Simulation summary

KVO2(SO4)·H2O in P212121
functional: r²SCAN shifted to the HSE06 gap
onset of direct absorption at 1 per μm: 3.08 eV
computed onset above band gap: 0.00 eV
onset of direct absorption at 10 per μm: 3.84 eV
direct absorption at 589 nm: 0.00 per μm
efficiency of an ideal solar cell 0.5 μm thick by direct absorption: 3.4 %

YPd₅P in P4/mmm
functional: DFT-r2SCAN
interband ε2 (3 eV): 12
interband ε2 (5 eV): 11

thenardite (sodium sulfate)
functional: DFT-r2SCAN
electrons per atom (filled shells, S 3p): 1.2
band centre from the valence band top (filled shells, S 3p): -5.89 eV
electrons per atom (filled shells, O 2p): 5.0
band centre from the valence band top (filled shells, O 2p): -2.60 eV

Ba₃SnS₄ in Pmm2
functional: r²SCAN+rVV10
electron mass (along c): 0.29 m_e
electron mass (along a): 0.60 m_e